Simulation summary

Within rev-vdW-DF2, the (101) face of Al3Fe4 (I4/mmm, no. 139) (8.7 Å slab) is found to have an electronic DOS in a window of about ±0.2 eV centered on the Fermi energy of 0.775 states/eV per atom, a spin polarisation near the Fermi level of -32.24 % and a maximum spin magnetic moment on a single atom of 2.655 μ_B.